Simulation summary

Within r2SCAN, Mg₄SSe₂Te (#21) (+0.8% uniaxial strain along [001]) is found to have a longest S bond length in the first coordination shell of 2.476 Å and a mean ε_trans of -0.322 %.
Within r2SCAN+D3(BJ), C12H12S4 (P21/c) (at 4 GPa) is found to have a longest S bond length in the first coordination shell of 1.758 Å and a relative volume variation of -14.65 %.
InKS₂ (#33) was studied in r2SCAN, where its longest S bond length in the first coordination shell equals 2.499 Å.
In₃YLa₂S₆ (#12) (+1.5% biaxial strain in the (010) plane) was studied in HSE06, where its longest S bond length in the first coordination shell equals 3.382 Å and its perpendicular strain ε⊥ along the (010) normal equals -0.941 %.
Within rVV10, silicon monosulfide (#36) (+0.75% uniaxial strain along [100]) is found to have a longest S bond length in the first coordination shell of 2.185 Å and a mean ε_trans of -0.208 %.
Within r2SCAN+D3(BJ), MoW₂NbS₈ (#25) is found to have a longest S bond length in the first coordination shell of 2.449 Å.
sulfur dioxide (#41) (+1% uniaxial strain along [010]) was studied in HSE06+D3, where its longest S bond length in the first coordination shell equals 1.423 Å and its mean ε_trans equals -0.284 %.
Within HSE06, Ge6SSe4Te (Cm) (at 3 GPa) is found to have a longest S bond length in the first coordination shell of 3.060 Å and a relative volume variation of -7.048 %.
PbS₃ (#11) (at 3 GPa) was studied in r2SCAN+rVV10, where its longest S bond length in the first coordination shell equals 2.899 Å and its relative volume variation equals -10.53 %.
Within HSE06+D3, C6Cl2N4S2 (P21/c) (at 2 GPa) is found to have a longest S bond length in the first coordination shell of 1.580 Å and a relative volume variation of -12.35 %.
Within r2SCAN, AuTaS3 (Cmcm) is found to have a longest S bond length in the first coordination shell of 2.705 Å.
silver thiophosphate (#31) (-2.4% uniaxial strain along [010]) was studied in r2SCAN, where its longest S bond length in the first coordination shell equals 2.065 Å and its mean ε_trans equals 1.446 %.
Ta₂PtS₄Se₂ (#12) (-1.2% uniaxial strain along [010]) was studied in r2SCAN+D3(BJ), where its longest S bond length in the first coordination shell equals 2.603 Å and its mean ε_trans equals 0.191 %.
Ta5S8 (C2/m) (+0.8% biaxial strain in the (100) plane) was studied in r2SCAN+D3(BJ), where its longest S bond length in the first coordination shell equals 2.535 Å and its perpendicular strain ε⊥ along the (100) normal equals -0.451 %.
Within r2SCAN+D3(BJ), C₆H₄S₄ (#14) (at 4.5 GPa) is found to have a longest S bond length in the first coordination shell of 1.741 Å and a relative volume variation of -16.86 %.
C₄H₆N₂S₂Sn (#59) (at 4 GPa) was studied in HSE06+D3, where its longest S bond length in the first coordination shell equals 1.589 Å and its relative volume variation equals -18.12 %.
Within HSE06+D3, C₂N₂S₃ (#62) (at 4 GPa) is found to have a longest S bond length in the first coordination shell of 2.039 Å and a relative volume variation of -21.51 %.
La3TaS7 (Cmcm) (+2% biaxial strain in the (001) plane) was studied in HSE06, where its longest S bond length in the first coordination shell equals 2.906 Å and its perpendicular strain ε⊥ along the (001) normal equals -1.087 %.
PbCu₄SiS₄Se₂ (#8) (-2.4% biaxial strain in the (001) plane) was studied in r2SCAN, where its longest S bond length in the first coordination shell equals 2.346 Å and its perpendicular strain ε⊥ along the (001) normal equals 2.103 %.
cyclododecasulfur (sulfur) (+1.6% biaxial strain in the (010) plane) was studied in r2SCAN+D3(BJ), where its longest S bond length in the first coordination shell equals 2.053 Å and its perpendicular strain ε⊥ along the (010) normal equals -0.546 %.
Within r2SCAN, Pb₄SSe₂Te (#12) (+0.75% biaxial strain in the (001) plane) is found to have a longest S bond length in the first coordination shell of 3.074 Å and a perpendicular strain ε⊥ along the (001) normal of -0.577 %.
Within r2SCAN+D3(BJ), C₆H₅N₃OS (#4) (at 6 GPa) is found to have a longest S bond length in the first coordination shell of 1.708 Å and a relative volume variation of -18.61 %.
Within HSE06+D3, C7H7NO2S4 (P21/c) (at 2 GPa) is found to have a longest S bond length in the first coordination shell of 1.744 Å and a relative volume variation of -10.14 %.
Cr₅RbS₈ (#12) (+1.5% biaxial strain in the (001) plane) was studied in r2SCAN, where its longest S bond length in the first coordination shell equals 2.551 Å and its perpendicular strain ε⊥ along the (001) normal equals -0.979 %.
Within r2SCAN, Sc₄S₃ (#65) (-3% biaxial strain in the (001) plane) is found to have a longest S bond length in the first coordination shell of 2.560 Å and a perpendicular strain ε⊥ along the (001) normal of 2.336 %.
Bi2O2S (Pnnm) (at 4.5 GPa) was studied in HSE06, where its longest S bond length in the first coordination shell equals 3.776 Å and its relative volume variation equals -6.141 %.
Within r2SCAN+D3(BJ), C₃H₃BrN₂S₃ (#11) (-0.5% biaxial strain in the (001) plane) is found to have a longest S bond length in the first coordination shell of 1.801 Å.
Within HSE06, Cs₂SeS₂ (#36) is found to have a longest S bond length in the first coordination shell of 2.214 Å.
Within r2SCAN+D3(BJ), C₄N₅S₃ (#2) (at 1.5 GPa) is found to have a longest S bond length in the first coordination shell of 1.722 Å and a relative volume variation of -6.985 %.
Within PBEsol, Sn₃CdPb₂S₆ (#12) (-3% uniaxial strain along [100]) is found to have a longest S bond length in the first coordination shell of 3.121 Å and a mean ε_trans of 0.733 %.
Cu₂AgS₂O₁₀ (#12) (-3% uniaxial strain along [010]) was studied in r2SCAN, where its longest S bond length in the first coordination shell equals 1.496 Å and its mean ε_trans equals 0.682 %.
sulfur trioxide (#14) (-2% uniaxial strain along [001]) was studied in r2SCAN+D3(BJ), where its longest S bond length in the first coordination shell equals 1.401 Å and its mean ε_trans equals 0.251 %.